First-principles data

elementary step C₂H₄* → 2CH₂* on the Rh(111) surface | harmonic transition-state theory on rev-vdW-DF2 (remark: this method missed its lab check on barriers) | log10 of the forward rate constant in s⁻¹ at 200 °C 0.4 | log10 of the forward rate constant in s⁻¹ at 300 °C 2.6 | log10 of the forward rate constant in s⁻¹ at 400 °C 4.1 | log10 of the site-normalized backward rate constant in s⁻¹ at unit coverages, 300 °C 3.4 | log₁₀ of the surface reaction probability per collision from the gas phase at 300 °C -2.9
single Hf adatom on a free-standing h-BN monolayer containing a single N vacancy | HSE06+rVV10 on r2SCAN+rVV10 geometries (remark: not checked against measurements; a trap on the path costs more to leave; from below, a trap on the path costs more to leave; the highest hop lies on one face, not in the crossing; leaving the opening costs more) | activation energy for passing through the sheet from above, starting from the landing site 2.00 eV | bottom-to-top penetration barrier (E_b) from the as-landed adsorbed state 2.00 eV
CoSi₂ in Fm3̄m, freestanding [110]-oriented nanowire, 1.01 nm in diameter,, 24 atoms per unit cell, composition Co₈Si₁₆ | PBEsol on rescaled r2SCAN geometries (remark: run without spin, though it may be magnetic) | DOS at E_F 0.588 states/(eV atom)
SiOCN (amorphous, 11 at% H, model formula Si₄₀O₄₀N₁₈C₁₀H₁₄), one NO molecule, lowest-energy interstitial site of one cell, centre 2.82 Å from the nearest pristine host atom, shortest contact with the host O···H 2.72 Å | r2SCAN+rVV10 (remark: not checked against measurements; the glass is a bond-switching model; the search can miss sites where the gas takes an electron or reacts) | incorporation energy relative to the isolated gas species (negative if bound) -0.35 eV | zero-point energy correction to the solution energy 0.02 eV
InGaZnO₄ (amorphous), In atom (bonded to 5 O; 3.97 Å from the defect) at interstitial H (charge -1; as a hydroxyl; nearest metals Ga at 2.4 Å, Ga at 2.4 Å, Zn at 2.6 Å, Zn at 3.1 Å and Zn at 3.1 Å) | HSE06 on r2SCAN geometries (remark: such values missed their lab check, which had only other elements; a learned potential made the glass; metals trap two of the electrons, and in HSE06 such forms are almost never as stable as charge +1; includes a lasting rearrangement of the glass) | quadrupole coupling constant C_Q of ¹¹⁵In 172 MHz
P21/c-phase HfO₂ with 12.5% of cation sites Gd, 6.25% of cation sites Si and 3.12% of O sites vacant to compensate charge, stress-free, Hf₂₆Gd₄Si₂O₆₂ SQS supercell, one configuration | r2SCAN+rVV10 | average low-frequency dielectric constant at constant strain 16.6 | lowest eigenvalue of the clamped static dielectric tensor 14.2 | median principal value of the static relative permittivity tensor, constant strain 17.1 | largest principal static dielectric constant at fixed strain 18.5
non-crystalline In–Ga–Zn oxide with [In]:[Ga]:[Zn] = 2:2:1, Zn atom (bonded to 4 O at 1.94 to 2.07 Å), melt-quench model no. 4, without defects | HSE06 on r2SCAN geometries (remark: such values missed their lab check; a learned potential made the glass) | electric quadrupole interaction constant C_Q(⁶⁷Zn) 15.0 MHz
reaction in which HCl cleaves the Ge–N bond of Ge(OH)₃-NH₂, a model fragment of an oxidised germanium nitride surface, in an aqueous medium, 3 extra explicit H2O, [preassociated etchant] = 1 M, associative mechanism | PBE0-D3(BJ)/SMD//B3LYP-D4 (remark: this method missed its lab check; the change with temperature is unreliable) | decadic logarithm of the Eyring–Polanyi rate per bond in s⁻¹ at 80 °C with the pre-formed etchant complex at 1 mol dm⁻³ 7.6
the reaction Ti(N(CH3)2)2(NH2)* → Ti(N(CH3)2)2* + NH2* on N/Ti-terminated TiN(100) | optB88-vdW//rev-vdW-DF2 (remark: this method puts whole depositions too far uphill) | energy change of the surface reaction, each species adsorbed on its own 1.03 eV
gaseous Mo(cod)(CO)4, name: tetracarbonyl(1,5-cyclooctadiene)molybdenum | ωB97M-V//ωB97X-D3(BJ) (remark: not checked against measurements) | vertical ionization energy 7.10 eV | EA (adiabatic) 0.05 eV | vertical detachment energy of the anion 0.99 eV
single Cu adatom on Ru(0001) with Al in a quarter of its top layer | RPBE (remark: the same calculation in r2SCAN+rVV10 missed its lab check on metal adatoms; the added element's arrangement is assumed) | adsorption energy relative to the free atom (negative = bound) -2.749 eV
monoclinic Ga₂O₃, oxygen divacancy, on O bonded to 3 Ga at 1.91 Å on average and O bonded to 3 Ga at 1.87 Å on average, magnetization 0 μB per cell at charge +2 and 1 μB per cell at charge +1 | HSE06 (remark: one charge is never the lowest (negative U); from an extrapolated curve; such values missed their lab check) | ΔE_rel at q = +1, initial geometry q = +2 1.26 eV | Huang–Rhys factor for lattice relaxation after the charge-state change +2 → +1, evaluated in charge state +1 55
the reaction SiF3I* → SiF2I* + F* on Si-terminated tetragonal WSi2(112) | r2SCAN+rVV10//rev-vdW-DF2 (remark: not checked against measurements) | energy change of the surface reaction, each species adsorbed on its own -1.26 eV
α-cristobalite SiO2(101) with 4.9 single silanols per nm², ordered monolayer of the silanetriol C4H12O3Si (O-H* + R-Si(OH)3 → O-Si(OH)2R* + H2O, R = butyl), 4.9 molecules per nm², 2 per cell | optB88-vdW on rev-vdW-DF2 geometries (remark: this kind of calculation missed its lab check; such changes were mostly too negative; the silanes aren't cross-linked) | work function shift relative to the uncoated surface, from the vacuum potential step in the absence of band bending -0.16 eV
α-Ge, substitutional W atom, charge state 0, 2 unpaired spins | PBEsol (remark: from a small supercell, whose images affect the defect strongly; the host's gap nearly or wholly closes in this functional) | W–Ge stretching force constant for the 4 nearest Ge neighbors 10.0 eV/Å²
bare monoclinic HfO2(-111), surface Hf atom (bonded to 6 O, and to O of the adsorbate; 1.1 Å below the adsorbate-free surface's top heavy atom) beside intact adsorbed N2O, coverage 0.76 per nm² | r2SCAN on r2SCAN+rVV10 geometries | initial-state Bader charge of Hf (no core hole) 2.64 e | atoms-in-molecules (AIM) charge on Hf with the core vacancy present and its charge counted 2.78 e
aqueous cleavage of the Si-O bond of Si(OSi(OH)3)2F-OSi(OH)3 (a cluster model of SiO2) by water, 3 additional explicit water molecules, pure water, associative mechanism | ωB97M-V/SMD//B3LYP-D4 (remark: this method missed its lab check) | ΔG_RC relative to isolated reactants (T = 25 °C) -3.8 kJ mol⁻¹ | Gibbs free energy at 25 °C of adduct intermediate Int1 referenced to the infinitely separated reactants 47.3 kJ mol⁻¹ | relative free energy of the second transition structure (H transfer) at 25 °C, with the sum of the isolated reactants set to zero 55.9 kJ mol⁻¹ | ΔG(IM2) relative to isolated reactants (adduct, T = 25 °C) 52.1 kJ mol⁻¹ | free energy of the third activated complex (H transfer) relative to the sum of the individual reactant free energies at 25 °C 53.5 kJ mol⁻¹ | free energy of adduct intermediate IM3 with respect to the isolated reactants at 25 °C 47.9 kJ mol⁻¹
amorphous Al2O3 with 7.2 F per nm², reaction HfCl4 → HfCl3* + Cl*, 1.11 nm² cell, gas at 10 Pa | transition-state theory on HSE06-D3(BJ)//r2SCAN+rVV10 (remark: r2SCAN+rVV10 missed its lab check on sticking probabilities; an unconfirmed saddle; includes a rearrangement of the surface; one patch of a glass that a learned potential made; the slab has a lower form; with estimated vibrations) | k_B T² d ln k/dT for the reaction from the adsorbed state at 250 °C 0.29 eV | log10 of the surface reaction rate constant relative to the adsorbed state, k in s⁻¹, T = 250 °C 10.2 | log10 of forward reaction events per site per second at 250 °C, disregarding the reverse reaction 4.1
TaCl5 adsorbed on bare Cu2O(111), coverage 0.81 per nm², intact | r2SCAN+rVV10 (remark: distant slab atoms move, so it may depend on the cell's size; the surface is metastable, as it has a lower form) | q_ads (Bader, net) -0.20 e | E_vac(after adsorption) − E_vac(before adsorption) 0.19 eV
AlMe2Cl adsorbed on hydroxylated monoclinic ZrO2(-111), with 2.3 terminal OH, 2.3 bridging OH and 2.3 H2O per nm², coverage 0.75 per nm², intact | r2SCAN+rVV10 (remark: a bond of the surface opens) | shortest interfacial Cl-Zr bond, adsorbate Cl to substrate Zr 2.80 Å | shortest interfacial Al-O bond, adsorbate Al to substrate O 1.84 Å | largest change in Al–Cl bond distance upon adsorption 0.169 Å | largest change in Al–C bond distance upon adsorption 0.029 Å
a free-standing (101) film of 6 cation layers cut from rutile (P42/mnm) TiO2, 2×1 cell, with 5 HF taken up on each face per 50 Å² cell | LDA on r2SCAN+rVV10 geometries (remark: not checked against measurements; these methods wrongly put other TiO2 phases below rutile) | ΔE vs. bulk rutile (P42/mnm) + free HF at 0 K -360.2 meV per cation
amorphous In-Ga oxide (In:Ga = 1:2), O atom (bonded to 1 In and 3 Ga; 3.93 Å from the defect) at interstitial H (charge +1; as a hydroxyl; nearest metals Ga at 2.5 Å, Ga at 2.6 Å, In at 2.7 Å, Ga at 2.7 Å and In at 2.9 Å) | HSE06 on r2SCAN geometries (remark: such values missed their lab check; a learned potential made the glass; includes a lasting rearrangement of the glass) | NQCC C_Q for ¹⁷O 3.63 MHz
dissociative electron attachment to gas-phase B(GeH₃)Cl₂ yielding Cl⁻ and B(GeH₃)Cl | B2GP-PLYP-D3(BJ)//ωB97X-D3(BJ) (remark: not checked against measurements) | minimum energy thermochemically required for the reaction at 0 K 1.52 eV
CH₃CH₂CH₃(ads) → CH₃CHCH₃(ads) + H(ads) on Al-terminated Al₃Ti(110) | rev-vdW-DF2 (remark: this method missed its lab check) | activation energy from the adsorbed reactant 1.55 eV | apparent activation barrier, referenced to the gas-phase reactant 1.28 eV
amorphous In-Zn oxide (In:Zn = 1:3), O atom (neighbours Zn at 1.90 Å (which has 3 O), Zn at 1.96 Å (4 O), Zn at 1.97 Å (4 O), Zn at 2.19 Å (5 O); 3.84 Å from the defect) at an O vacancy holding one H (charge 0; as H on metal; the missing O was bonded to 2 In and 2 Zn; nearest metals Zn at 2.0 Å, In at 2.1 Å, In at 2.4 Å, Zn at 3.0 Å and Zn at 3.1 Å) | HSE06 on r2SCAN geometries (remark: not checked against measurements; a learned potential made the glass; this form is never the stable one in HSE06) | ¹⁷O Fermi contact term -31.8 MHz | smallest-magnitude ¹⁷O A-tensor principal component -20.3 MHz | intermediate-magnitude principal value of the ¹⁷O hyperfine tensor -20.6 MHz | ¹⁷O hyperfine principal value (largest in magnitude) -54.6 MHz
formation of the AsO⁺/I⁻ ion pair in electron collisions with free AsOI molecules | PBE0-D3(BJ)//ωB97X-D3(BJ) (remark: not checked against measurements) | minimum energy thermochemically required for the reaction at 0 K 7.81 eV
gaseous BCl(NH3), name: amminechloroboron | CCSD(T)//ωB97X-D3(BJ) (remark: not checked against measurements; the ion is at best metastable) | vertical photodetachment energy of the anion (loosely associated fragments) 1.66 eV
gaseous Sb(CF3)2, name: bis(trifluoromethyl)antimony | PBE0-D3(BJ)//ωB97X-D3(BJ) (remark: not checked against measurements) | vertical ionization energy 9.40 eV | first adiabatic ionization energy (cation relaxes to a rearranged structure) 8.68 eV | vertical electron affinity 2.20 eV | EA (adiabatic) 2.34 eV | vertical detachment energy of the anion 2.51 eV
gaseous SbCl2(NHMe)⁻, doublet, anion of: dichloro(methylamido)antimony | ωB97X-D3(BJ) | Hirshfeld spin population on the methylamido ligand 0.13
non-crystalline In–Ga–Zn oxide with [In]:[Ga]:[Zn] = 4:2:3, O atom (bonded to 3 In and 1 Zn; 2.47 Å from the defect) at interstitial H (charge -1; as H on metal; nearest metals Ga at 1.8 Å, In at 1.8 Å, Zn at 2.5 Å, In at 2.8 Å and Ga at 2.8 Å) | r²SCAN (remark: not checked against measurements; a learned potential made the glass; usually not the lowest form at this charge; without the cell's charged background, about 0.2 eV higher per unit of positive charge; with the core hole its sign may differ) | O 1s binding energy shift without final-state effects, relative to the O average in the defect-free film -0.14 eV | O 1s binding energy shift in the initial-state approximation, relative to the same atom without the defect -0.24 eV
AuAl₂ in Fm3̄m, N at an interstitial site, ground-state configuration, N adjacent to 4 Al and 1 Au | r²SCAN (remark: rough, from a coarse k-mesh) | V_rel 6.9 Å^3
non-crystalline In–Ga–Zn oxide with [In]:[Ga]:[Zn] = 5:1:3, Zn atom (bonded to 4 O at 1.92 to 2.17 Å), melt-quench model no. 4, without defects | HSE06 on r2SCAN geometries (remark: such values missed their lab check; a learned potential made the glass) | electric quadrupole interaction constant C_Q(⁶⁷Zn) 22.0 MHz